Simulation summary

crystal	space group	system	theory	remark	result
ordered ZnS0.25Te0.75	Amm2	point defect Se_Te (site 1 of 2), substituted fraction x = 1/12	LDA	doubtful: it includes the strain energy of another functional's geometry	substitution energy -0.67 eV
Zn2CrAl3O8	R-3m	neutral Al-on-Zn antisite, 28-atom cell	rev-vdW-DF2+U+SOC	-	net spin moment of the cell 6.955 μB; largest spin moment on one atom 3.464 μB; largest orbital moment on one atom, in size 0.025 μB
Cs2I6ScTl	R-3	point defect Se_I, substituted fraction x = 1/18	WC	doubtful: it includes the strain energy of another functional's geometry	substitution energy 1.63 eV
Cr23C6	Fm-3m	Au substituting for Cr (4-fold site), 1 in 23	HSE06	-	substitution energy -0.01 eV
CaSb2Zn2 (010) surface	Amm2	12.9 Å thin film	PET-OMat-S (machine-learned potential)	-	surface energy 0.41 J/m²
HfO4Sn	I-4m2	point defect Sc_Hf, substituted fraction x = 1/5	r²SCAN	-	lattice constant a 3.974 Å; lattice constant c 10.54 Å; mean distance from the doped site to its 6 nearest neighbours 2.118 Å; change in volume per atom 0.288 %
K2BaPtO4	I-4m2	Bi substituting for Pt, 1 in 4	TM	-	density of states within about 0.4 eV of the Fermi level 0.803 states/eV per atom
MnTaTi (100) surface	I4mm	10.6 Å thin film	r²SCAN	-	density of states within about 0.2 eV of the Fermi level 0.679 states/eV per atom; spin polarisation near the Fermi level 8.10 %; largest spin moment on one atom 4.163 μB